compound, symmetry, functional, remark, frequency of the lowest Γ-point optical mode (negative values denote imaginary frequencies) [cm^-1]
copper gallium sulfide, Pmn2₁, PET-MAD-S 1.6 (machine-learned potential), -, 61.84
MnSiSb₂, P3m1, MACE-MPA-0 (machine-learned potential), doubtful: it relaxed to a cell whose proportions differ from the given one's by over 8%, 41.85